Simulation summary

At the r2SCAN+rVV10 level, CoMn3Se4 [I-42m] shows a conduction band edge spin splitting of 0.38 eV.
At the r²SCAN level, Li₁₆Nb₂ON₈ [R3̄] shows a volume per atom of 9.5 Å³ per atom.